amorphous Ga-Zn mixed oxide with a molar Ga-to-Zn ratio of 2:1, O atom (neighbours Ga at 1.82 Å (which has 4 O), Ga at 1.94 Å (4 O), Ga at 1.95 Å (4 O); 1.69 Å from the defect) at an O vacancy (charge +2; the missing O was bonded to 2 Ga and 1 Zn; nearest metals Ga at 1.9 Å, Ga at 2.1 Å, Zn at 2.5 Å, Ga at 3.4 Å and Ga at 3.5 Å) by HSE06 on r2SCAN geometries (remark: such values missed their lab check; a learned potential made the glass) => oxygen-17 quadrupolar coupling C_Q 7.26 MHz, quadrupolar asymmetry parameter η$_{Q}$ 0.17
a-Ga$_{2}$O$_{3}$, O atom (bonded to 3 Ga; 2.29 Å from the defect) at an O vacancy holding one H (charge +1; as H on metal; the missing O was bonded to 3 Ga; nearest metals Ga at 1.6 Å, Ga at 2.8 Å, Ga at 3.0 Å, Ga at 3.1 Å and Ga at 3.3 Å) by LAK on r2SCAN geometries (remark: such values missed their lab check; a learned potential made the glass) => oxygen-17 quadrupolar coupling C_Q 6.10 MHz
amorphous In-Ga-Zn oxide (In:Ga:Zn = 2:1:3), O atom (bonded to 3 In at 2.09 to 2.14 Å), defect-free, quenched sample 6 by r2SCAN with semicore states (remark: such values missed their lab check; a learned potential made the glass) => oxygen-17 quadrupolar coupling C_Q 5.20 MHz
amorphous In-Ga-Zn oxide (In:Ga:Zn = 3:2:1), O atom (bonded to 4 In; 3.27 Å from the defect) at an O vacancy (charge +2; the missing O was bonded to 1 In, 1 Ga and 1 Zn; nearest metals In at 2.2 Å, Ga at 2.5 Å, Zn at 2.7 Å, Zn at 2.7 Å and In at 3.5 Å) by HSE06 on r2SCAN geometries (remark: such values missed their lab check; a learned potential made the glass) => oxygen-17 quadrupolar coupling C_Q 1.92 MHz
amorphous mixed oxide of indium, gallium and zinc in the atomic proportions 5:1:6, O atom (bonded to 2 In and 2 Zn at 1.99 to 2.21 Å), pristine, quenched model 5 by r2SCAN with semicore states (remark: such values missed their lab check; a learned potential made the glass) => oxygen-17 quadrupolar coupling C_Q -1.83 MHz
amorphous In-Zn mixed oxide with a molar In-to-Zn ratio of 1:2, O atom (bonded to 2 In and 2 Zn; 2.53 Å from the defect) at interstitial H (charge +1; as a hydroxyl; nearest metals Zn at 2.3 Å, In at 2.5 Å, In at 2.6 Å, In at 2.8 Å and In at 2.9 Å) by DFT (r2SCAN) (remark: such values missed their lab check; a learned potential made the glass) => oxygen-17 quadrupolar coupling C_Q 2.35 MHz, quadrupolar asymmetry parameter η$_{Q}$ 0.82
amorphous mixed oxide of indium, gallium and zinc in the atomic proportions 2:1:1, O atom (bonded to 1 In, 1 Ga and 1 Zn; 2.63 Å from the defect) at an O vacancy (charge +2; the missing O was bonded to 3 In and 1 Zn; nearest metals In at 2.2 Å, In at 2.4 Å, In at 2.4 Å, Zn at 2.9 Å and Ga at 3.5 Å) by DFT (r2SCAN) (remark: such values missed their lab check; a learned potential made the glass; includes a lasting rearrangement of the glass) => oxygen-17 quadrupolar coupling C_Q 4.62 MHz, quadrupolar asymmetry parameter η$_{Q}$ 0.89
amorphous Ga-Zn mixed oxide with a molar Ga-to-Zn ratio of 1:1, O atom (bonded to 1 Ga and 2 Zn; 2.93 Å from the defect) at an O vacancy holding one H (charge +1; as H on metal; the missing O was bonded to 1 Ga and 2 Zn; nearest metals Zn at 2.0 Å, Ga at 2.1 Å, Zn at 2.3 Å, Ga at 2.9 Å and Ga at 3.2 Å) by DFT (r2SCAN) (remark: such values missed their lab check; a learned potential made the glass) => oxygen-17 quadrupolar coupling C_Q 5.25 MHz, quadrupolar asymmetry parameter η$_{Q}$ 0.74
amorphous In-Zn oxide (In:Zn = 1:3), O atom (bonded to 1 In and 3 Zn; 3.42 Å from the defect) at an O vacancy with one H 3.4 Å away (charge -1; as H on metal; the missing O was bonded to 4 Zn; the metals nearest to the vacant site are In at 1.8 Å, Zn at 1.9 Å, Zn at 1.9 Å, Zn at 2.7 Å and Zn at 3.1 Å) by LAK on r2SCAN geometries (remark: such values missed their lab check; a learned potential made the glass; it may ionize in a larger cell; metals trap two of the electrons, and in HSE06 such forms are almost never as stable as charge +1) => oxygen-17 quadrupolar coupling C_Q -1.89 MHz
amorphous In-Ga-Zn oxide (In:Ga:Zn = 1:3:6), O atom (bonded to 1 Ga and 3 Zn; 2.91 Å from the defect) at an O vacancy (charge +2; the missing O was bonded to 1 Ga and 3 Zn; nearest metals Ga at 2.0 Å, Zn at 2.1 Å, Zn at 2.7 Å, Zn at 2.8 Å and Ga at 3.4 Å) by DFT (r2SCAN) (remark: such values missed their lab check; a learned potential made the glass) => oxygen-17 quadrupolar coupling C_Q -2.55 MHz, quadrupolar asymmetry parameter η$_{Q}$ 0.33
amorphous In-Ga-Zn oxide (In:Ga:Zn = 2:3:1), O atom (bonded to 1 In and 2 Ga; 2.83 Å from the defect) at interstitial H (charge -1; as a hydroxyl; nearest metals Ga at 2.4 Å, Ga at 2.5 Å, In at 2.6 Å, Ga at 2.8 Å and In at 3.2 Å) by DFT (r2SCAN) (remark: such values missed their lab check; a learned potential made the glass; the structure isn't a minimum in HSE06; metals trap two of the electrons, and in HSE06 such forms are almost never as stable as charge +1) => oxygen-17 quadrupolar coupling C_Q 5.02 MHz, quadrupolar asymmetry parameter η$_{Q}$ 0.21
amorphous In-Ga-Zn oxide (In:Ga:Zn = 1:4:1), O atom (neighbours Ga at 1.86 Å (which has 4 O), Ga at 1.86 Å (4 O), Ga at 2.08 Å (5 O), Zn at 2.38 Å (4 O); 3.11 Å from the defect) at an O vacancy holding one H (charge -1; as H on metal; the missing O was bonded to 1 In, 1 Ga and 1 Zn; nearest metals Zn at 2.2 Å, Ga at 2.2 Å, In at 2.5 Å, Ga at 2.8 Å and Zn at 3.1 Å) by LAK on r2SCAN geometries (remark: such values missed their lab check; a learned potential made the glass; it may ionize in a larger cell; metals trap two of the electrons, and in HSE06 such forms are almost never as stable as charge +1) => oxygen-17 quadrupolar coupling C_Q -2.69 MHz, quadrupolar asymmetry parameter η$_{Q}$ 0.71